Crystal; Space group; Functional; Result
monoclinic Ag4Cl2F3; C2/c; r²SCAN; "Ag–F nearest-neighbor distance 2.24 Å; Ag–Cl nearest-neighbor distance 2.46 Å"
monoclinic HgK3F6; P21/c; r²SCAN; "electron effective mass along b 13 mₑ; electron mass 7° off the ab-plane normal 14 mₑ; effective mass mn* for electrons 7° away from the a axis 16 mₑ"
rhombohedral AgSrSBr; R-3m; r2SCAN+rVV10; effective mass of electrons 0.44 mₑ
monoclinic AgWP2O8; C2/m; r2SCAN+U; "hydrostatic pressure coefficient of the energy gap -128 meV/GPa; calculated hydrostatic deformation potential of the gap (dE_g/dlnV) 2.27 eV; calculated rate of change of the minimum vertical gap with the natural logarithm of volume 2.09 eV; logarithmic volume derivative of the magnetic moment -0.03; hydrostatic bulk modulus 17.8 GPa"
monoclinic Tc3K2S6; C2/c; r²SCAN; "hydrostatic pressure coefficient of the energy gap -4.9 meV/GPa; calculated hydrostatic deformation potential of the gap (dE_g/dlnV) 0.19 eV; calculated rate of change of the minimum vertical gap with the natural logarithm of volume 0.19 eV; hydrostatic bulk modulus 38.2 GPa"
YZrNi4Ga2; P-6m2; r²SCAN; "G-modulus 53.0 GPa; Young modulus 140 GPa; Poisson's coefficient ν 0.32; mass density 7.55 g/cm3; hydrostatic bulk modulus 129 GPa; universal anisotropy index A^U 0.12"
orthorhombic AlGaCu2Sr2O7; Ima2; r²SCAN; E_form -2.20 eV per atom
Fe2Ni5Pt4; C2/m; r2SCAN + SOC; "MCA constant 2.15 MJ/m³; anisotropy energy E_ani 0.27 meV per magnetic atom; magnetocrystalline anisotropy field μ₀H_A 5.6 T; magnetic hardness parameter 1.70; theoretical (BH)_max 186 kJ/m³; spin-only saturation magnetization μ₀M_s 0.97 T"